Computed values

At the PBE+D3(BJ) level, Mg2Br3I (space group P3m1) shows a lattice constant a of 3.903 Å and a lattice constant c of 12.78 Å. According to PBEsol, the (112̄0) face of rhombohedral ordered Mg₀.₇₅Zn₀.₂₅O (space group R3̄m, No. 166) (6.0 Å film) has an average nearest-neighbour interatomic distance of 1.997 Å, a slab thickness d between the centres of the outermost atoms of 4.457 Å and a shortest interatomic distance of 1.973 Å. At the LDA level, trigonal ScGe₂SbTe₅ (space group P3m1, No. 156) shows a calculated largest eigenvalue gap in the neighborhood of the Fermi level of 0.418 eV and a calculated occupied-unoccupied gap of 0.418 eV. According to PBE, neutral antisite sulfur on the tellurium sublattice (S_Te) in monoclinic ordered SiTe₀.₅S₁.₅ (space group C2, No. 5) (36-atom cell, from the pure elements) has a defect formation enthalpy ΔH_f of -0.86 eV. At the PBE level, monoclinic In₄GaAlP₆ (space group Pm, No. 6) shows a density ρ of 4.199 g/cc, an average nearest-neighbour interatomic distance of 2.467 Å, a lattice constant a of 7.113 Å, a lattice parameter b of 4.101 Å, a lattice constant c of 10.05 Å and an angle β between the conventional lattice vectors a and c of 90.14 °. At the PET-MAD-S 1.6 (machine-learned potential) level, the (010) face of monoclinic SiO₂ (silica) (space group Cc, No. 9) (8.8 Å film) shows a γ_surf of 1.94 J/m^2. Experiment gives SiO2 (amorphous, fused silica) a mean surface energy of 0.3 J/m² (approximate, solid-vapour). According to PBEsol, the (010) face of orthorhombic platinum silicide (7.3 Å film) has a γ_surf of 1.85 J/m^2. At the MACE-MPA-0 (machine-learned potential) level, a phosphorus atom occupying a carbon lattice site (P_C) in anti-CdI2-type tantalum hemicarbide (1 in 9) shows a substitutional energy of 1.47 eV. At the PBEsol level, rhombohedral ordered Al₀.₅InGa₀.₅O₃ (space group R3, No. 146) shows an isotropic shear modulus μ (Hill approximation) of 82.32 GPa, a Young's modulus (Voigt–Reuss–Hill average) of 216.4 GPa, an elastic stiffness constant C11 of 339.4 GPa, an elastic stiffness constant C12 of 167.7 GPa, an elastic stiffness constant C13 of 120.8 GPa and an elastic stiffness constant C33 of 275.4 GPa. According to PBE, rock-salt scandium monocarbide (space group Fm3̄m, No. 225) has a volume of 12.8 Å³ per atom. At the vdW-DF-C09 level, a (110) film of Sc₂BC₂ (about 9 Å thick) shows a calculated bandgap energy of 0.00 eV. At the PBE+D3(BJ) level, tetragonal ordered Cd₀.₅Hg₀.₅Br₂ (space group P4̄m2, No. 115) (under +0.75% of biaxial strain in the (001) plane) shows a lattice constant a of 4.205 Å and a lattice constant c of 11.26 Å. According to LDA, W2SSe3 (space group C2/m) has a volume of 19.1 Å³ per atom. At the HSE06 level, a (110) film of InAs (about 11 Å thick, with Sb for the outermost As) shows a valence band maximum below the vacuum level of 4.84 eV. At the PET-MAD-S 1.6 (machine-learned potential) level, the (11-20) surface of wurtzite SiGe (space group P63mc) (5.9 Å film, hydrogen-capped) shows a surface formation energy with respect to the bulk and H₂ molecules of 0.319 J/m^2. At the PBEsol level, the (100) face of orthorhombic LiTaO₃ (lithium tantalate) (space group Cmcm, No. 63) (13.2 Å film) shows a valence band maximum below the vacuum level of 7.77 eV. At the PW91 level, a (11-20) film of ordered Ga₀.₆Al₀.₄Sb (about 9 Å thick ({110} on the underlying cubic axes)) shows a valence band maximum below the vacuum level of 4.56 eV. According to PBE+D3(BJ), a sheet of monoclinic TiS₃ (titanium trisulfide) (space group P2₁/m, No. 11) (1 layer) has a valence band maximum below the vacuum level of 5.38 eV. At the PBEsol level, the (110) face of orthorhombic RuCuAl₂ (space group Cmme, No. 67) (6.4 Å film) shows an average nearest-neighbour interatomic distance of 2.503 Å, a slab thickness d between the centres of the outermost atoms of 4.497 Å and a shortest interatomic distance of 2.478 Å. According to r2SCAN, a neutral interstitial hydrogen atom (Hᵢ) in tetragonal Tc₂Al (space group I4/mmm, No. 139) (27-atom cell, Al-rich) (remark: doubtful: it includes the strain energy of another functional's geometry) has a defect formation enthalpy ΔH_f of 0.75 eV. According to PBE+D3(BJ), an iodine atom occupying a sulfur lattice site (I_S) (site 4 of 4) in orthorhombic NbWMo₂S₈ (space group Pmm2, No. 25) (1 in 16) has an electronic DOS in a window of about ±0.4 eV centered on the Fermi energy of 0.141 states/eV per atom. At the PET-OMat-S (machine-learned potential) level, orthorhombic InGaAlP₃ (space group Imm2, No. 44) shows a ΔH_f of -0.41 eV per atom. According to rev-vdW-DF2, a sheet of rhombohedral GeBi₂S₂Te₂ (space group R3m, No. 160) (1 layer) has a calculated E_g (direct) of 1.017 eV. According to revTPSS, the (112̄0) face of rhombohedral PbSnSSe (space group R3m, No. 160) (6.3 Å film) has a valence band maximum below the vacuum level of 4.19 eV.